Calculated properties

crystal  case  theory  remark  size of the quadrupole coupling C_Q of ⁶⁷Zn (mean over the 3 sites where it's bonded to 4 O) [MHz]  size of the quadrupole coupling C_Q of ⁷¹Ga (mean over 38 sites where that is Ga) [MHz]  size of the quadrupole coupling C_Q of ⁷¹Ga (lowest of 38 sites where that is Ga) [MHz]  size of the quadrupole coupling C_Q of ⁷¹Ga (highest of 38 sites where that is Ga) [MHz]  scatter (1σ) of the size of the quadrupole coupling C_Q of ⁷¹Ga (over 38 sites where that is Ga) [MHz]  size of the quadrupole coupling C_Q of ⁷¹Ga (mean over the 30 sites where it's bonded to 3 O) [MHz]
amorphous InGaZnO4  metal with a share of the trapped electrons at an O vacancy (charge 0)  HSE06 on r2SCAN geometries  such values missed their lab check; a learned potential made the glass; some sites may ionize in a larger cell; some sites include a lasting rearrangement of the glass  12.7  19.4  7.2  33.2  6.8  19.0